compound, case, method, remark, result
"amorphous SiO2 surface with OSiMe3 and OH densities of 2.1 and 2.1 nm⁻², respectively", "C atom (in C5H8O2; bonded to O and 2 C, and to C of the surface) of reacted acetylacetone (enol) (turned into C6H11O2 (with CH3 from the slab, on Si)), surface coverage 0.69 nm⁻²", r²SCAN ΔSCF on r²SCAN+rVV10 geometries, "not checked against measurements; one small patch, and a learned potential made the glass; the surface is metastable, as it has a lower form; other products may be lower", "E_B(C 1s) − E_B(C 1s of Hacac gas, site bonded to O and 2 C with heavy atoms at 1.25, 1.43 and 1.50 Å) -1.39 eV; initial-state part of the C 1s shift (relative to C bonded to O and 2 C in gaseous Hacac, 1.25, 1.43 and 1.50 Å from its heavy neighbours) -0.57 eV; final-state (screening) part of the C 1s shift (relative to C bonded to O and 2 C in gaseous Hacac, 1.25, 1.43 and 1.50 Å from its heavy neighbours) -0.82 eV"
surface-hydroxylated m-HfO2(001) (7.6 OH_br/nm²), "C atom (in C4HF6; bonded to 2 F and C, and to O of the surface) of reacted hexafluorobutadiene (turned into C4HF6 (with H from the slab, on Hf and O)), surface coverage 0.95 nm⁻²", r²SCAN ΔSCF on r²SCAN+rVV10 geometries, not checked against measurements; other products may be lower, C 1s binding energy shift relative to C bonded to 2 F and C in gas-phase C4F6 0.57 eV; ΔBE_initial-state(C 1s) vs. C bonded to 2 F and C in C4F6(g) 1.32 eV; C 1s final-state shift vs. C with 2 F and one C as nearest neighbors in C4F6 vapor -0.75 eV
SiO2/4H-SiC(11-20) interface, C atom (bonded to 1 C at 1.51 Å and 3 Si at 1.95 to 1.99 Å; 1.6 Å from the defect's centre; 2.4 Å into the 4H-SiC from the interface) at a Si vacancy (charge +2; 3.8 Å into the 4H-SiC from the interface) in a stack, HSE06 ΔSCF, atoms' shifts narrowly missed their lab check; one small model of the interface; atoms move off their sites, C 1s binding energy minus its average over interior sites of the 4H-SiC without the defect 1.93 eV
clean C54-TiSi2(001), "C atom (bonded to 3 H and N; C-N 1.46 Å; one of 5 alike) of intact adsorbed SiH(NMe2)3, surface coverage 0.64 nm⁻²", r²SCAN ΔSCF on r²SCAN+rVV10 geometries, "not checked against measurements; the thin slab distorts; the surface is metastable, as it has a lower form; the hole is probably overscreened in this small cell", "work-function-corrected C 1s BE shift (adsorbate-free surface Φ added) relative to C coordinated to 3 H and one N in tris(dimethylamino)silane (TDMAS) vapor -0.90 eV; final-state (screening) part of the C 1s shift (relative to C bonded to 3 H and N in gaseous SiH(NMe2)3, after adding the adsorbate-free surface's work function) -1.73 eV"
"dimerized Si(100) (2×1) with a monolayer of F, one on each dimer atom", "C atom (in C2H5O; bonded to 3 H and C) of reacted Si(OEt)4 (split into C6H15FO3Si (with F from the slab, with no bond to the surface) and C2H5O (on Si)), surface coverage 0.85 nm⁻²", PBEsol ΔSCF on r²SCAN+rVV10 geometries, not checked against measurements; other products may be lower, C 1s core-level shift (CLS) relative to C bonded to 3 H and C in gas-phase Si(OEt)4 -0.41 eV
bare Mo(110), "C atom (bonded to 3 H and C; one of 3 alike) of intact adsorbed tBuNH2, coverage 0.89 per nm²", PBEsol ΔSCF on r²SCAN+rVV10 geometries, not checked against measurements, "core-level C 1s binding-energy shift (relative to C bonded to 3 H and C in gaseous tBuNH2, after adding the adsorbate-free surface's work function) -0.81 eV"
"bare Ge(100), with buckled dimers (p(2×2))", "C atom (bonded to H and 2 C, and to Ge of the surface; one of 2 alike) of intact adsorbed Ru(EtCp)2, coverage 0.78 per nm²", HSE06 ΔSCF on r²SCAN+rVV10 geometries, "not checked against measurements; partly dissociated, with a bond stretched by over 18%", "core-level C 1s binding-energy shift (relative to C bonded to H, 2 C and Ru in gaseous Ru(EtCp)2, the lower in binding energy of 2 such) -0.69 eV"
amorphous Al2O3 with 7.2 OH per nm², "C atom (bonded to H, O and 2 C; one of 4 alike) of intact adsorbed Ti(OiPr)4, coverage 0.45 per nm²", HSE06 ΔSCF on r²SCAN+rVV10 geometries, "not checked against measurements; one small patch, and a learned potential made the glass; the surface is metastable, as it has a lower form; a bond of the surface opens", "core-level C 1s binding-energy shift (relative to C bonded to H, O and 2 C in gaseous Ti(OiPr)4) -0.07 eV"
bare (111)-oriented copper surface, "C atom (in C10H14CuO4; bonded to H, 2 C and Cu) of the adsorbed product of the step Cu(acac)2 → Cu(acac)* + acac*, surface coverage 1.14 nm⁻²", PBEsol ΔSCF on r²SCAN+rVV10 geometries, not checked against measurements; the product may have lower forms, work-function-corrected C 1s binding energy shift vs. C with 4 bonded H neighbours in CH4 vapour (Φ of the adsorbate-free surface added) -1.76 eV
bare (110)-oriented tungsten surface, "C atom (bonded to H, O and 2 C) of intact adsorbed AlMe2(OiPr), surface coverage 0.88 nm⁻²", PBEsol ΔSCF on r²SCAN+rVV10 geometries, "not checked against measurements; at best metastable, as a reacted form is lower", "core-level C 1s binding-energy shift (relative to C bonded to H, O and 2 C in gaseous AlMe2(OiPr), after adding the adsorbate-free surface's work function) -0.77 eV"
bare monoclinic-phase ZrO2 (-111) substrate, "C atom (bonded to 3 H and N; C-N 1.45 Å; one of 7 alike) of intact adsorbed Zr(NMe2)4, surface coverage 0.75 nm⁻²", PBEsol ΔSCF on r²SCAN+rVV10 geometries, "not checked against measurements; at best metastable, as a reacted form is lower", C 1s XPS binding-energy shift referenced to the 8-atom mean for C bonded to 3 H and N in gaseous Zr[N(CH3)2]4 -0.38 eV
"NH2/NH-terminated a-Si3N4 (4.3 NH2 nm⁻², 4.3 NH nm⁻²)", "C atom (bonded to 2 H and 2 C; one of 2 alike) of intact adsorbed BuNH2, surface coverage 0.86 nm⁻²", HSE06 ΔSCF on r²SCAN+rVV10 geometries, "not checked against measurements; one small patch, and a learned potential made the glass; the surface is metastable, as it has a lower form; a bond of the surface opens", "core-level C 1s binding-energy shift (relative to C bonded to 2 H and 2 C in gaseous BuNH2, a mean over 2 such atoms) -0.41 eV"
4H-carborundum, "complex formed by S substituting for C and a H interstitial defect, 4H polytype, charge +1, on the C site with 4 Si at 1.89 Å, atom: C with 4 Si at 1.85 to 1.90 Å, 3.1 Å from the defect", PBEsol ΔSCF on r²SCAN geometries, such values missed their lab check, carbon 1s core-electron binding energy minus its value at the same site in the defect-free lattice 0.55 eV; C 1s binding energy minus its site-averaged value in the defect-free lattice 0.52 eV
"hydroxylated wurtzite ZnO(0001), with 5.6 bridging OH per nm²", "C atom (in C2H5OZn; bonded to 3 H and C) of the adsorbed product of the step O-ZnEt* + H2O2 → O-Zn(OEt)* + H2O (earlier: ZnEt2 binds at O-H and loses Et as C2H6), coverage 0.92 per nm²", r²SCAN ΔSCF on r²SCAN+rVV10 geometries, not checked against measurements; the slab has an unscreened polarization field; the product may have lower forms, C 1s binding energy shift vs. C bonded to 3 H and C in gas-phase DEZ -2.16 eV; initial-state part of the C 1s shift (relative to C bonded to 3 H and C in gaseous ZnEt2) -1.18 eV; screening contribution to the C 1s CLS vs. C bonded to 3 H and C in gas-phase diethylzinc -0.98 eV
"bare cubic TaN(100), distorted", "C atom (bonded to H, C and 2 Co) of intact adsorbed dicobalt hexacarbonyl tert-butylacetylene, coverage 0.65 per nm²", RPBE ΔSCF on r²SCAN+rVV10 geometries, "not checked against measurements; the thin slab distorts; the surface is metastable, as it has a lower form; a lower magnetic state wasn't used; partly dissociated, with a bond stretched by over 18%; the slab is probably too thin, so it may be 0.4 eV off", "core-level C 1s binding-energy shift (relative to C bonded to H, C and 2 Co in gaseous CCTBA, after adding the adsorbate-free surface's work function) -3.35 eV"
bare Cu2O(111), "C atom (bonded to H, 2 C and Ru, and to Cu of the surface; one of 2 alike) of intact adsorbed Ru(EtCp)2, coverage 0.81 per nm²", r²SCAN ΔSCF on r²SCAN+rVV10 geometries, "not checked against measurements; another termination may be more stable; the surface is metastable, as it has a lower form", "core-level C 1s binding-energy shift (relative to C bonded to H, 2 C and Ru in gaseous Ru(EtCp)2, a mean over 2 such atoms) 0.34 eV; initial-state part of the C 1s shift (relative to C bonded to H, 2 C and Ru in gaseous Ru(EtCp)2, a mean over 2 such atoms) 1.80 eV; final-state (screening) part of the C 1s shift (relative to C bonded to H, 2 C and Ru in gaseous Ru(EtCp)2, a mean over 2 such atoms) -1.46 eV"
clean (101) face of TiO2 in the anatase structure, "C atom (in C2H6N; bonded to 3 H and N; one of 2 alike) of the adsorbed product of the step Ta(NMe2)5 → Ta(NMe2)4* + NMe2*, surface coverage 0.86 nm⁻²", PBEsol ΔSCF on r²SCAN+rVV10 geometries, not checked against measurements; the product may have lower forms, C 1s binding energy shift with respect to C bonded to 3 H and N in gaseous pentakis(dimethylamido)tantalum -0.04 eV